Mo2WS4TeSe, 2D form by HSE06 -> calculated band gap 2.23 eV
CSi5 (P3m1, #156), B substitutional on Si (site 2 of 5), 1/20 substitution by PBE -> electronic DOS in a window of about ±0.4 eV centered on the Fermi energy 0.112 states/eV per atom
rutile TiO2(110) slab, t_film = 9.9 Å by Buckingham (force field) -> γ_surf 1.80 J/m^2; vs experiment: TiO2 (rutile, P42/mnm): mean surface energy = 2.2 J/m² (surface enthalpy)
BiF5 (I4/m, #87), neutral H interstitial, 24 atoms per supercell by optB88-vdW -> calculated width of the largest electronic gap close to EF 3.674 eV, calculated ε(lowest unoccupied) − ε(highest occupied) 0.000 eV